First-principles data

A Si_Be center in BeCu in Pm-3m (1 in 16) was studied in r2SCAN+rVV10, where its density of states within about 0.4 eV of the Fermi level equals 0.235 states/eV per atom.
Within HSE06 hybrid DFT, K2ScInO4 in P2/m is found to have a lattice constant a of 5.668 Å, a lattice constant b of 3.263 Å, a lattice constant c of 6.426 Å, a density of 4.419 g/cm³, a mean distance to the nearest neighbour of 2.308 Å and a mean distance from K to its 6 nearest neighbours of 2.717 Å.
The (11-20) facet of CdAlSbSe in R3m (10.8 Å film) was studied in HSE12s, where its electron affinity equals 3.72 eV.
Within MACE-MPA-0 (machine-learned potential), Co3PdNi6 in P21/m is found to have a lowest optical phonon at the zone centre (negative if imaginary) of 107.3 cm⁻¹.